Calculated properties

- Hg₃Zn₂Se₅ (Cm, no. 8), [100] axis strained by +3%, remaining dimensions unchanged: PET-MAD-S 1.6 (machine-learned potential) energy relative to the unstrained structure 6.930 meV per atom, tension-positive uniaxial stress 2.648 GPa
- Cu₂Al₅ (R-3m, no. 166), (0001) in-plane biaxial strain of -1.6%: EAM (force field) energy relative to the unstrained structure 3.978 meV per atom, mean in-plane stress σ_∥ (positive = tensile) -2.595 GPa
- Sn₂Ge₅Te₇ (R-3m, no. 166), under uniaxial strain of +2% in the [0001] direction: r2SCAN energy relative to the unstrained structure 2.130 meV per atom, tension-positive uniaxial stress 1.194 GPa
- BiSe₂ (C2/m, no. 12), (001) in-plane biaxial strain of -0.75%: PET-MAD-S 1.6+D3(BJ) (machine-learned potential) energy relative to the unstrained structure 0.862 meV per atom, mean in-plane stress σ_∥ (positive = tensile) -0.678 GPa
- Ni3In (P63/mmc), -1.6% uniaxial strain along [0001]: PET-OMat-S (machine-learned potential) energy relative to the unstrained structure 2.201 meV per atom, tension-positive uniaxial stress -3.442 GPa
- Hg₃Bi₂S₂Cl₈ (C2/m, no. 12), (100) in-plane biaxial strain of +1.6%: r2SCAN+D3(BJ) energy relative to the unstrained structure 1.781 meV per atom, mean in-plane stress σ_∥ (positive = tensile) 0.753 GPa
- C₉H₉NO₂ (P-1, no. 2), (001) in-plane biaxial strain of -1.2%: r2SCAN+D3(BJ) energy relative to the unstrained structure 0.201 meV per atom, mean in-plane stress σ_∥ (positive = tensile) -0.349 GPa
- alpha-WCl₆, [1-100], [11-20] shear strain component = +6.75%: MACE-MPA-0+D3(BJ) (machine-learned potential) energy relative to the unstrained structure 3.408 meV per atom, τ_shear 0.550 GPa
- SmAg2Ge2 (I4/mmm), -2% biaxial strain in the (001) plane: MACE-MPA-0 (machine-learned potential) energy relative to the unstrained structure 6.589 meV per atom, mean in-plane stress σ_∥ (positive = tensile) -2.674 GPa
- Cd₇ZnSeTe₇ (R3m, no. 160), (0001) in-plane biaxial strain of -1%: PBEsol energy relative to the unstrained structure 1.632 meV per atom, mean in-plane stress σ_∥ (positive = tensile) -0.761 GPa
- WMo3 (P2/m), +1.5% uniaxial strain along [001], other dimensions held: EAM (force field) energy relative to the unstrained structure 5.053 meV per atom, tension-positive uniaxial stress 6.755 GPa
- rock-salt SnTe (Fm-3m, no. 225), under uniaxial strain of -1.6% in the [001] direction: r2SCAN energy relative to the unstrained structure 3.529 meV per atom, tension-positive uniaxial stress -2.232 GPa
- BaPbSn₂O₆ (Amm2, no. 38), (001) in-plane biaxial strain of +1%: r2SCAN energy relative to the unstrained structure 2.178 meV per atom, mean in-plane stress σ_∥ (positive = tensile) 2.634 GPa
- PNO₂F₆ (C2/m, no. 12), (001) biaxial strain, ε_∥ = +2%, ε_⊥ = 0: rev-vdW-DF2 energy relative to the unstrained structure -0.472 meV per atom, mean in-plane stress σ_∥ (positive = tensile) 0.768 GPa
- La₄Pt₂Pd₂As₃P (C2, no. 5), (001) in-plane biaxial strain of -1%: MACE-MPA-0 (machine-learned potential) energy relative to the unstrained structure 3.063 meV per atom, mean in-plane stress σ_∥ (positive = tensile) -2.221 GPa
- NbRuCo₄ (F-43m, no. 216), (111) biaxial strain, ε_∥ = +1.5%, ε_⊥ = 0: MACE-MPA-0 (machine-learned potential) energy relative to the unstrained structure 8.418 meV per atom, mean in-plane stress σ_∥ (positive = tensile) 6.910 GPa
- Rb₂PdH₆ (Fm-3m, no. 225), (001) in-plane biaxial strain of +1%: r2SCAN energy relative to the unstrained structure 0.283 meV per atom, mean in-plane stress σ_∥ (positive = tensile) 0.260 GPa
- orthorhombic tridymite (SiO₂) (C222₁, no. 20), [100] axis strained by +2%, remaining dimensions unchanged: WC energy relative to the unstrained structure 0.923 meV per atom, tension-positive uniaxial stress 1.068 GPa
- In₆GaAs₆Sb (R3m, no. 160), (0001) in-plane biaxial strain of +1.2%: PET-OMat-S (machine-learned potential) energy relative to the unstrained structure 2.563 meV per atom, mean in-plane stress σ_∥ (positive = tensile) 1.135 GPa
- MgZn₆Te₇ (R3m, no. 160), (11-20) in-plane biaxial strain of +2.25%: PET-OMat-S (machine-learned potential) energy relative to the unstrained structure 7.150 meV per atom, mean in-plane stress σ_∥ (positive = tensile) 1.699 GPa
- Pb₅SnS₃Te₃ (P3m1, no. 156), [0001] axis strained by +2.4%, remaining dimensions unchanged: PET-OMAD-S (machine-learned potential) energy relative to the unstrained structure 2.926 meV per atom, tension-positive uniaxial stress 1.346 GPa
- Ag₇Cu (R-3m, no. 166), (0001) in-plane biaxial strain of -1%: PET-OMat-S (machine-learned potential) energy relative to the unstrained structure 1.596 meV per atom, mean in-plane stress σ_∥ (positive = tensile) -1.538 GPa
- Yb2AgAuIn4 (Amm2), +3% uniaxial strain along [010], other dimensions held: MACE-MPA-0 (machine-learned potential) energy relative to the unstrained structure 5.438 meV per atom, tension-positive uniaxial stress 2.339 GPa
- 2H-WTe₂ (P6₃/mmc, no. 194), under uniaxial strain of +1.5% in the [11-20] direction: vdW-DF-C09 energy relative to the unstrained structure 2.686 meV per atom, tension-positive uniaxial stress 2.015 GPa